{"compound": "delta-AuSn", "space_group": "P63/mmc", "system": "dilute Ti solute", "method": "DFT-r2SCAN", "remark": "it replaces Au", "solution energy E_sol at solute saturation [eV]": 0.86, "solute relaxation volume [Å³ per solute atom]": -3.3}
{"compound": "InMg₂Sc₃", "space_group": "P3̄m1", "system": "Cu as a dilute alloying solute", "method": "DFT-r2SCAN", "remark": "it replaces Mg", "solution energy E_sol at solute saturation [eV]": 0.36, "solute relaxation volume [Å³ per solute atom]": -11.5}
{"compound": "ScV2Al20", "space_group": "Fd-3m", "system": "dilute Sn solute", "method": "DFT-r2SCAN", "remark": "it replaces Al", "solution energy E_sol at solute saturation [eV]": 0.44, "solute relaxation volume [Å³ per solute atom]": 8.0}
{"compound": "Zn₂Ca", "space_group": "P6₃/mmc", "system": "Sn as a dilute alloying solute", "method": "DFT-r2SCAN", "remark": "it replaces Zn", "solution energy E_sol at solute saturation [eV]": 0.63, "solute relaxation volume [Å³ per solute atom]": 10.8}
{"compound": "WC-type NbN", "system": "Cu as a dilute alloying solute", "method": "DFT-r2SCAN", "remark": "it replaces Nb", "solution energy E_sol at solute saturation [eV]": 2.56, "solute relaxation volume [Å³ per solute atom]": -2.3}
{"compound": "SnCu₃", "space_group": "P6₃/mmc", "system": "Si as a dilute alloying solute", "method": "DFT-r2SCAN", "remark": "it replaces Sn", "solution energy E_sol at solute saturation [eV]": 0.38, "solute relaxation volume [Å³ per solute atom]": -8.5}
{"compound": "AuCu3-type Tl₃Y", "system": "Mn as a dilute alloying solute", "method": "DFT-r2SCAN", "remark": "it replaces Tl", "solution energy E_sol at solute saturation [eV]": 0.56, "solute relaxation volume [Å³ per solute atom]": -9.5, "solute magnetic moment [μ_B]": 4.5}
{"compound": "HfTe₃", "space_group": "P2₁/m", "system": "Ta as a dilute alloying solute", "method": "r²SCAN+rVV10", "remark": "it replaces Hf", "solution energy E_sol at solute saturation [eV]": 0.07, "solute relaxation volume [Å³ per solute atom]": -5.1}
{"compound": "epsilon-TaN", "space_group": "P6̄2m", "system": "Al as a dilute alloying solute", "method": "DFT-r2SCAN", "remark": "it replaces Ta", "solution energy E_sol at solute saturation [eV]": 2.14, "solute relaxation volume [Å³ per solute atom]": -3.5}
{"compound": "GaHf₂", "space_group": "I4/mcm", "system": "Sc as a dilute alloying solute", "method": "DFT-r2SCAN", "remark": "it replaces Hf", "solution energy E_sol at solute saturation [eV]": 0.48, "solute relaxation volume [Å³ per solute atom]": 2.1}
{"compound": "NiSi", "space_group": "Pmmn", "system": "dilute In solute", "method": "DFT-r2SCAN", "remark": "it replaces Si", "solution energy E_sol at solute saturation [eV]": 1.40, "solute relaxation volume [Å³ per solute atom]": 9.6}
{"compound": "Ru₃Mo", "space_group": "P6̄m2", "system": "Co as a dilute alloying solute", "method": "DFT-r2SCAN", "remark": "it replaces Mo", "solution energy E_sol at solute saturation [eV]": -0.22, "solute relaxation volume [Å³ per solute atom]": -4.9, "solute magnetic moment [μ_B]": 1.2}
{"compound": "PtNi₇Si₈", "space_group": "P1̄", "system": "V as a dilute alloying solute", "method": "DFT-r2SCAN", "remark": "it replaces Ni", "solution energy E_sol at solute saturation [eV]": 1.07, "solute relaxation volume [Å³ per solute atom]": 4.4, "solute magnetic moment [μ_B]": 0.7}
{"compound": "Cu₇Mn", "space_group": "Fm3̄m", "system": "Al as a dilute alloying solute", "method": "DFT-r2SCAN", "remark": "it replaces Mn", "solution energy E_sol at solute saturation [eV]": -0.20, "solute relaxation volume [Å³ per solute atom]": -1.0}
{"compound": "Pd₂YGe₂", "space_group": "I4/mmm", "system": "Ga as a dilute alloying solute", "method": "DFT-r2SCAN", "remark": "it replaces Ge", "solution energy E_sol at solute saturation [eV]": 0.24, "solute relaxation volume [Å³ per solute atom]": 0.2}
{"compound": "Pd₂Y₃Si₃", "space_group": "Cmcm", "system": "P as a dilute alloying solute", "method": "DFT-r2SCAN", "remark": "it replaces Si", "solution energy E_sol at solute saturation [eV]": 0.81, "solute relaxation volume [Å³ per solute atom]": -2.7}
{"compound": "Co₄LaCaB₄", "space_group": "P4/mmm", "system": "dilute substitutional oxygen impurity at the boron site", "method": "DFT-r2SCAN", "solution energy E_sol at solute saturation [eV]": 4.44, "solute relaxation volume [Å³ per solute atom]": -3.9}
{"compound": "TiAl₃N₄", "space_group": "Pm3̄m", "system": "Cu as a dilute alloying solute", "method": "DFT-r2SCAN", "remark": "it replaces Al", "solution energy E_sol at solute saturation [eV]": -0.42, "solute relaxation volume [Å³ per solute atom]": 3.0}
{"compound": "B2 RhAl", "space_group": "Pm-3m", "system": "dilute Mn solute", "method": "DFT-r2SCAN", "remark": "it replaces Al", "solution energy E_sol at solute saturation [eV]": -0.10, "solute relaxation volume [Å³ per solute atom]": 1.6, "solute magnetic moment [μ_B]": 4.0}
{"compound": "PdNiGe", "space_group": "P4/nmm", "system": "Sc as a dilute alloying solute", "method": "DFT-r2SCAN", "remark": "it replaces Ge", "solution energy E_sol at solute saturation [eV]": 1.22, "solute relaxation volume [Å³ per solute atom]": 5.9}
{"compound": "Pd₂FeSe₂", "space_group": "Ibam", "system": "Si as a dilute alloying solute", "method": "DFT-r2SCAN", "remark": "it replaces Se", "solution energy E_sol at solute saturation [eV]": 1.15, "solute relaxation volume [Å³ per solute atom]": -1.9}
{"compound": "Ni₂YGe₂", "space_group": "I4/mmm", "system": "Nb as a dilute alloying solute", "method": "DFT-r2SCAN", "remark": "it replaces Y", "solution energy E_sol at solute saturation [eV]": 1.19, "solute relaxation volume [Å³ per solute atom]": -10.7}
{"compound": "AlFeCo₂", "space_group": "Fm3̄m", "system": "Si as a dilute alloying solute", "method": "DFT-r2SCAN", "remark": "it replaces Al", "solution energy E_sol at solute saturation [eV]": -0.08, "solute relaxation volume [Å³ per solute atom]": -1.6}
{"compound": "Ag₄SrSb₂", "space_group": "R3̄m", "system": "Sn as a dilute alloying solute", "method": "DFT-r2SCAN", "remark": "it replaces Sb", "solution energy E_sol at solute saturation [eV]": 0.49, "solute relaxation volume [Å³ per solute atom]": 0.6}